Computed values

crystal	system	method	remark	¹H isotropic hyperfine parameter a [MHz]	principal ¹H hyperfine coupling constant of least magnitude [MHz]	¹H hyperfine interaction along the principal axis of second-strongest coupling [MHz]	principal ¹H hyperfine coupling constant of greatest magnitude [MHz]
gallium zinc oxide (amorphous, 1 Ga per 1 Zn)	H atom (neighbours Ga at 1.55 Å (which has 3 O); nearest O at 2.54 and 2.73 Å) at an O vacancy holding one H (charge 0; as H on metal; the missing O was bonded to 2 Ga and 1 Zn; nearest metals Ga at 1.8 Å, Ga at 1.8 Å, Ga at 3.5 Å, Zn at 3.6 Å and Zn at 3.6 Å)	DFT-r2SCAN	not checked against measurements; a learned potential made the glass; this form is never the stable one in HSE06	136	130	132	147